First-principles data

Q: What does ωB97M(2) with measured sublimation enthalpies and rev-vdW-DF2's formation energy of the solid give for the reaction NiCp2(g) + 2 SiH4(g) → NiSi2(s) + 2 CpH(g) + 3 H2(g) (remark: the same calculation in ωB97M-V missed its lab check)?
A: The heat of reaction at 298 K (ΔH) is -1.24 eV.

Q: What does ωB97M(2) with measured sublimation enthalpies and rev-vdW-DF2's formation energy of the solid give for the reaction 1/2 [RhCl3]2(g) + 4 AlI3(g) → RhAl(s) + 3 AlClI2(g) + 3 I2(g) (remark: the same calculation in ωB97M-V missed its lab check)?
A: The heat of reaction at 298 K (ΔH) is -1.16 eV.